First-principles data

Compound & Symmetry & Functional & Result \\
\hline
Ca4AuSnN2 & Amm2, no. 38 & r²SCAN & average Bader charge of Ca 1.39 e; average Bader charge of Au -1.05 e; average Bader charge of Sn -0.52 e; average Bader charge of N -2.00 e \\
Zr2CoNi6 & C2/m, no. 12 & r²SCAN & average Bader charge of Zr 1.62 e; average Bader charge of Co -0.28 e; average Bader charge of Ni -0.49 e \\
TiIrSn & Pnma, no. 62 & r²SCAN & average Bader charge of Ti 1.38 e; average Bader charge of Ir -1.40 e; average Bader charge of Sn 0.01 e \\
Ag2BiO3 & Pnna, no. 52 & r²SCAN & average Bader charge of Ag 0.56 e; average Bader charge of Bi 2.22 e; average Bader charge of O -1.11 e \\